First-principles data

| Formula | Symmetry | Theory | Remark | Formation energy [eV per atom] | measured |
|---|---|---|---|---|---|
| trigonal SiNbAlC | #164 | DFT-PBEsol | - | -0.05 | - |
| TiCr3N2 | Imm2 | AM05 | - | -0.80 | - |
| orthorhombic HfGeSi | #22 | DFT (LDA) | doubtful: it includes the strain energy of another functional's geometry | -0.56 | - |
| monoclinic WCoNi2Si8 | #10 | DFT-PBE | - | -0.19 | - |
| La3Ni13C2 | P6/mmm | DFT-PBE | - | -0.23 | - |
| fluorite-type LaH2 | - | DFT-r2SCAN | - | -0.74 | formation enthalpy = -208 kJ/mol (298 K) |
| Fe3Pt2Pd3Cu4 | P2/m | PET-OMat-S (machine-learned potential) | not the ground state | -0.08 | - |
| trigonal Pd3AgAuIn | #156 | DFT (LDA) | - | -0.31 | - |
| YRuBi | F-43m | DFT-PBEsol | - | -0.25 | - |
| orthorhombic RuMnO4 | #47 | DFT-r2SCAN | doubtful: it includes the strain energy of another functional's geometry | -1.58 | - |
| ScGe | Cmcm | DFT-PBE | - | -0.83 | - |
| rhombohedral LiAgFeNi3O8 | #160 | DFT-PBEsol | - | -1.03 | - |